Calculated properties

1. ordered MnS₀.₅Te₀.₅ (space group P6̄m2): PBE (remark: doubtful) density of states within about 0.2 eV of the Fermi level 0.139 states/eV per atom
2. AlVSe₄ (space group I4̄), (001) biaxial strain, ε = -1.2%: PBEsol strain normal to the (001) plane 0.936 %